Calculated properties

S replacing O (S$_{O}$) in rutile SnO$_2$ in P4$_2$/mnm (charge +1, spin 1/2, about C2v symmetry, nucleus: Sn with 6 O at 2.06 to 2.10 Å, 3.75 Å from the atom with the most spin, mean of 2 alike) was studied in DD-PBE0 on HSE06 geometries (remark: this charge is never the stable one; the isotropic part lacks core polarization), where its isotropic ¹¹⁹Sn hyperfine coupling constant A$_{iso}$ equals 15.9 MHz and its anisotropic ¹¹⁹Sn hyperfine coupling constant b (A∥ = a + 2b) equals -0.30 MHz.